Calculated properties

Formula; Case; Method; Remark; Result
bare Ir(111); ordered monolayer of the phosphonic acid C11H26NO3P (R-PO(OH)2 → RPO3H* + ½ H2, R = 11-aminoundecyl), 3.93 molecules per nm², 1 per cell; BEEF-vdW on rev-vdW-DF2 geometries; "not checked against measurements; a thicker slab probably binds a little more strongly"; reaction energy per molecule (from the uncoated surface and the gas, negative if favourable) -1.55 eV
clean Cu(110); ordered monolayer of the thiol C18H38S (R-SH → RS* + ½ H2, R = octadecyl), coverage 5.58 molecules nm⁻², 1 per surface cell; r2SCAN+rVV10 on rev-vdW-DF2 geometries; "not checked against measurements; without the metal adatoms that real thiolates bind; a thicker slab binds a little more weakly"; reaction energy per molecule (from the uncoated surface and the gas, negative if favourable) -3.10 eV
clean Au(111); ordered monolayer of the alkyne C14H26 (R-C≡CH → RCC* + ½ H2, R = dodecyl), coverage 3.92 molecules nm⁻², 2 per surface cell; r2SCAN+rVV10 on rev-vdW-DF2 geometries; "not checked against measurements; without the herringbone reconstruction"; "reaction energy per molecule (from the uncoated surface and the gas, negative if favourable) -0.85 eV; work function of the uncoated surface 5.30 eV"
bare Ag(111); ordered monolayer of the phosphonic acid C8H19O3P (R-PO(OH)2 → RPO3* + H2, R = octyl), 3.97 molecules per nm², 2 per cell; optB88-vdW on rev-vdW-DF2 geometries; not checked against measurements; reaction energy per molecule (from the uncoated surface and the gas, negative if favourable) -0.70 eV
clean Ru(0001); ordered monolayer of the amine C18H39N (R-NH2 → RNH2*, R = octadecyl), coverage 3.97 molecules nm⁻², 1 per surface cell; rev-vdW-DF2; not checked against measurements; "reaction energy per molecule (from the uncoated surface and the gas, negative if favourable) -2.60 eV; reaction energy per area (from the uncoated surface and the gas, negative if favourable) -10.3 eV/nm²; work function of the uncoated surface 5.39 eV"
clean W(110); ordered monolayer of the phosphonic acid C11H26NO3P (R-PO(OH)2 → RPO3H* + ½ H2, R = 11-aminoundecyl), coverage 4.04 molecules nm⁻², 2 per surface cell; rev-vdW-DF2; not checked against measurements; "reaction energy per molecule (from the uncoated surface and the gas, negative if favourable) -3.63 eV; reaction energy per area (from the uncoated surface and the gas, negative if favourable) -14.7 eV/nm²; work function of the uncoated surface 5.12 eV"
uncoated RuO₂(110) substrate; ordered monolayer of the carboxylic acid C5H10O2 (R-COOH → RCOO* + H*, R = butyl, H* on a surface anion), coverage 5.1 molecules nm⁻², 2 per surface cell; rev-vdW-DF2; "not checked against measurements; r2SCAN+rVV10's magnetism here may be an artefact; not every molecule is bonded to the surface; protons moved, so the layer isn't quite the equation's product; without spin, though the layer may be magnetic"; "reaction energy per molecule (from the uncoated surface and the gas, negative if favourable) -2.06 eV; reaction energy per area (from the uncoated surface and the gas, negative if favourable) -10.5 eV/nm²"
clean Rh(111); ordered monolayer of the carboxylic acid C3H6O2 (R-COOH → RCOO* + ½ H2, R = ethyl), coverage 5.36 molecules nm⁻², 1 per surface cell; BEEF-vdW on rev-vdW-DF2 geometries; not checked against measurements; "reaction energy per molecule (from the uncoated surface and the gas, negative if favourable) -0.58 eV; work function of the uncoated surface 5.36 eV"
hydroxylated α-Al₂O₃(11̄02) with 4.1 μ1-OH and 4.1 bridging OH per nm²; ordered monolayer of the aminosilane C14H16F17NSi (O-H* + R-SiMe2(NMe2) → O-SiMe2R* + HNMe2, R = 1H,1H,2H,2H-perfluorodecyl), coverage 2.05 molecules nm⁻², 1 per surface cell; rev-vdW-DF2; not checked against measurements; "reaction energy per molecule (from the uncoated surface and the gas, negative if favourable) -1.57 eV; reaction energy per area (from the uncoated surface and the gas, negative if favourable) -3.2 eV/nm²"
bare WC(0001), ending in W; ordered monolayer of the phosphonic acid C8H19O3P (R-PO(OH)2 → RPO3H* + ½ H2, R = octyl), coverage 4.55 molecules nm⁻², 1 per surface cell; rev-vdW-DF2; not checked against measurements; "reaction energy per molecule (from the uncoated surface and the gas, negative if favourable) -3.51 eV; reaction energy per area (from the uncoated surface and the gas, negative if favourable) -16.0 eV/nm²; work function of the uncoated surface 5.12 eV"
clean Pd(111); ordered monolayer of the thiol C8H18S (R-SH → RS* + ½ H2, R = octyl), coverage 3.81 molecules nm⁻², 1 per surface cell; rev-vdW-DF2; "not checked against measurements; r2SCAN+rVV10's magnetism here may be an artefact"; "reaction energy per molecule (from the uncoated surface and the gas, negative if favourable) -2.27 eV; reaction energy per area (from the uncoated surface and the gas, negative if favourable) -8.7 eV/nm²; work function of the uncoated surface 5.62 eV"
bare tetragonal SrTiO3(001), TiO2-ended; ordered monolayer of the thiol C6H6S (R-SH → RS* + H*, R = phenyl, H* on a surface anion), 4.95 molecules per nm², 3 per cell; r2SCAN+rVV10 on rev-vdW-DF2 geometries; "not checked against measurements; not every molecule is bonded to the surface; protons moved, so the layer isn't quite the equation's product"; reaction energy per molecule (from the uncoated surface and the gas, negative if favourable) -1.34 eV